{"compound": "NbN", "system": "(11-20) film, about 9 Å thick, with Zr for the outermost Nb", "method": "PBE", "E_vac − EF [eV]": 3.63}
{"compound": "nickel monosilicide", "space_group": "Pmmn", "system": "(100) surface plane, film thickness 8.9 Å", "expt.": "NiSi (Pnma): work function = 4.82 eV", "method": "PBEsol", "E_vac − EF [eV]": 4.84}
{"compound": "NbSiAs", "space_group": "P4/nmm", "system": "(100) surface, 10.5 Å film", "method": "r2SCAN", "E_vac − EF [eV]": 4.47}
{"compound": "FeCoNi intermetallic", "system": "slab model of the (001) surface, thickness ≈ 12 Å, indices referred to the ordered cell", "method": "revPBE", "E_vac − EF [eV]": 4.87}
{"compound": "lanthanum dihydride", "system": "slab model of the (111) surface, thickness ≈ 10 Å, I substituted for the outermost H", "method": "PBEsol", "E_vac − EF [eV]": 4.18}
{"compound": "Pt1 Re1 S2 Te2", "space_group": "Imm2", "system": "(110) surface plane, film thickness 5.1 Å", "method": "PBE", "E_vac − EF [eV]": 4.85}
{"compound": "PtTe", "space_group": "R-3m", "system": "(10-11) surface, 10.1 Å film", "method": "PBEsol", "E_vac − EF [eV]": 4.83}
{"compound": "HfTe2", "space_group": "P-3m1", "system": "sheet, 2 layers", "method": "rev-vdW-DF2", "E_vac − EF [eV]": 4.93}
{"compound": "L12 TaCo₃", "space_group": "Pm3̄m", "system": "(111) surface plane, film thickness 10.4 Å", "method": "PBE", "E_vac − EF [eV]": 4.90}
{"compound": "NbMoN2", "space_group": "P-6m2", "system": "(11-20) surface, 5.8 Å film", "method": "r2SCAN", "E_vac − EF [eV]": 4.29}
{"compound": "K", "space_group": "Im-3m", "system": "(111) surface, 7.6 Å film", "expt.": "K (Im-3m): work function = 2.29 eV (polycrystal, photoelectric effect)", "method": "RPBE", "remark": "doubtful: the k-mesh, or the interpolation on it, may be too coarse", "E_vac − EF [eV]": 1.98}
{"compound": "Ge1 Si1 W1", "space_group": "I4mm", "system": "(110) surface plane, film thickness 6.9 Å", "method": "PBEsol", "E_vac − EF [eV]": 4.43}